Computed values

## BaAl4 (No. 139), ε_[001] = +0.75%, uniaxial
DFT (r2SCAN) results
density of states within about 0.2 eV of the Fermi level: 0.248 states/eV per atom
energy relative to the unstrained cell: 0.353 meV/atom
uniaxial stress, positive in tension: 0.737 GPa

## In2Al2N3Sb (No. 156), biaxially strained by -1% in the (0001) plane
r2SCAN+D3(BJ) results
density of states within about 0.2 eV of the Fermi level: 0.118 states/eV per atom
energy relative to the unstrained cell: 3.154 meV/atom
mean in-plane stress, positive in tension: -3.003 GPa

## YSc4GaN6 (Cmmm), +1.6% biaxial strain in the (010) plane
DFT (PBEsol) results
energy relative to the unstrained cell: 6.965 meV/atom
mean in-plane stress, positive in tension: 5.824 GPa

## Cu4CoPtNi2 (No. 123)
MACE-MPA-0 (machine-learned potential) results
elastic constant C44: 99.45 GPa